Simulation summary

Task: estimate the r²SCAN result for an O atom (bonded to 3 In and 1 Ga; 2.95 Å from the defect) at an O vacancy holding two H (charge 0; as two H on metals; the missing O was bonded to 3 In and 1 Ga; nearest metals In at 2.1 Å, Ga at 2.2 Å, In at 2.4 Å, In at 2.4 Å and Ga at 3.7 Å) in In-Ga-Zn oxide (amorphous, 3:2:1 metal atomic ratio) (remark: not checked against measurements; a learned potential made the glass; with the core hole its sign may differ).
Answer: initial-state O 1s core-level binding energy shift relative to the O average in the defect-free film 0.14 eV and initial-state chemical shift of the O 1s XPS binding energy from the same atom's defect-free value -0.22 eV

Q: What does r²SCAN give for an O atom (bonded to 2 In and 1 Ga; to 3 In without the defect; 2.73 Å from the defect) at an O vacancy with one H 4.4 Å away (charge -1; as H on metal; the missing O was bonded to 3 In; the metals nearest to the vacant site are In at 1.5 Å, In at 2.2 Å, Ga at 2.5 Å, In at 2.7 Å and In at 3.5 Å) in amorphous In-Ga-Zn oxide (In:Ga:Zn = 3:1:2) (remark: not checked against measurements; a learned potential made the glass; it may ionize in a larger cell; metals trap two of the electrons, and in HSE06 such forms are almost never as stable as charge +1; includes a lasting rearrangement of the glass; without the cell's charged background, about 0.2 eV higher per unit of positive charge; with the core hole its sign may differ)?
A: The initial-state O 1s core-level binding energy shift relative to the O average in the defect-free film is -0.58 eV and the initial-state chemical shift of the O 1s XPS binding energy from the same atom's defect-free value is 0.13 eV.

Q: What does r²SCAN give for an O atom (bonded to 3 In; 3.21 Å from the defect) at interstitial H (charge -1; as H on metal; nearest metals Zn at 1.7 Å, In at 1.8 Å, Zn at 2.8 Å, Ga at 3.1 Å and In at 3.2 Å) in In-Ga-Zn oxide (amorphous, 3:1:1 metal atomic ratio) (remark: not checked against measurements; a learned potential made the glass; usually not the lowest form at this charge; without the cell's charged background, about 0.2 eV higher per unit of positive charge; with the core hole its sign may differ)?
A: The initial-state O 1s core-level binding energy shift relative to the O average in the defect-free film is -0.30 eV and the initial-state chemical shift of the O 1s XPS binding energy from the same atom's defect-free value is 0.04 eV.

Q: What does r²SCAN give for an O atom (of a hydroxyl; neighbours Zn at 2.05 Å (which has 3 O), Zn at 2.08 Å (5 O), Zn at 2.16 Å (5 O); H at 0.968 Å; 0.97 Å from the defect) at interstitial H (charge -1; as a hydroxyl; nearest metals Zn at 2.2 Å, Zn at 2.4 Å, Zn at 2.4 Å, Zn at 2.4 Å and Zn at 2.7 Å) in Ga-Zn-O in the amorphous phase (Ga:Zn at. ratio 1:2) (remark: not checked against measurements; a learned potential made the glass; metals trap two of the electrons, and in HSE06 such forms are almost never as stable as charge +1; includes a lasting rearrangement of the glass; without the cell's charged background, about 0.2 eV higher per unit of positive charge; with the core hole its sign may differ)?
A: The initial-state O 1s core-level binding energy shift relative to the O average in the defect-free film is 0.67 eV and the initial-state chemical shift of the O 1s XPS binding energy from the same atom's defect-free value is 0.78 eV.

Task: estimate the r²SCAN result for an O atom (bonded to 3 In and 1 Zn; 2.61 Å from the defect) at an O vacancy holding one H (charge -1; as H on metal; the missing O was bonded to 1 In and 3 Zn; nearest metals Zn at 2.2 Å, Zn at 2.2 Å, Zn at 2.2 Å, In at 2.3 Å and Zn at 2.7 Å) in In-Zn-O in the amorphous phase (In:Zn at. ratio 1:1) (remark: not checked against measurements; a learned potential made the glass; it may ionize in a larger cell; metals trap two of the electrons, and in HSE06 such forms are almost never as stable as charge +1; without the cell's charged background, about 0.2 eV higher per unit of positive charge; with the core hole its sign may differ).
Answer: initial-state O 1s core-level binding energy shift relative to the O average in the defect-free film -0.09 eV and initial-state chemical shift of the O 1s XPS binding energy from the same atom's defect-free value -0.33 eV

Q: What does r²SCAN give for an O atom (bonded to 1 In and 2 Ga; 3.83 Å from the defect) at an O vacancy (charge +2; the missing O was bonded to 1 In and 2 Ga; nearest metals Ga at 2.6 Å, In at 2.6 Å, Ga at 2.8 Å, Ga at 3.0 Å and Ga at 3.2 Å) in In-Ga-Zn oxide (amorphous, 1:4:1 metal atomic ratio) (remark: not checked against measurements; a learned potential made the glass; without the cell's charged background, about 0.2 eV higher per unit of positive charge; with the core hole its sign may differ)?
A: The initial-state O 1s core-level binding energy shift relative to the O average in the defect-free film is 0.29 eV and the initial-state chemical shift of the O 1s XPS binding energy from the same atom's defect-free value is -0.24 eV.

Task: estimate the r²SCAN result for an O atom (bonded to 1 In and 3 Zn; 3.15 Å from the defect) at interstitial H (charge -1; as H on metal; nearest metals Zn at 1.6 Å, Zn at 1.8 Å, Zn at 2.2 Å, Zn at 3.3 Å and Zn at 3.3 Å) in amorphous In-Zn oxide (In:Zn = 1:5) (remark: not checked against measurements; a learned potential made the glass; usually not the lowest form at this charge; includes a lasting rearrangement of the glass; without the cell's charged background, about 0.2 eV higher per unit of positive charge; with the core hole its sign may differ).
Answer: initial-state O 1s core-level binding energy shift relative to the O average in the defect-free film 0.01 eV and initial-state chemical shift of the O 1s XPS binding energy from the same atom's defect-free value -0.02 eV

Task: estimate the r²SCAN result for an O atom (bonded to 2 In and 1 Ga; 3.85 Å from the defect) at an O vacancy (charge 0; the missing O was bonded to 3 Ga; nearest metals Ga at 1.5 Å, Ga at 1.5 Å, Ga at 2.4 Å, Ga at 3.0 Å and Ga at 3.0 Å) in In-Ga-O in the amorphous phase (In:Ga at. ratio 1:2) (remark: not checked against measurements; a learned potential made the glass; with the core hole its sign may differ).
Answer: initial-state O 1s core-level binding energy shift relative to the O average in the defect-free film -0.29 eV and initial-state chemical shift of the O 1s XPS binding energy from the same atom's defect-free value 0.03 eV